r²SCAN gives Na₆Hf₂O₇ [C2/c] a theoretical density of 5.32 g/cm3, a decomposition energy (negative if stable) of 48 meV/atom and a cohesion energy of 5.11 eV/atom.

r²SCAN predicts that BaAu₁₀Pb [I4₁/amd] has a theoretical density of 15.16 g/cm3, a decomposition energy (negative if stable) of 30 meV/atom, a cohesion energy of 3.49 eV/atom and a total density of states (TDOS) at E_F of 0.35 per eV per atom.